DFT results

formula, space group, method, net moment [μB per atom]
MnSr2As2, "Ibam, no. 72", r²SCAN+rVV10, 0.0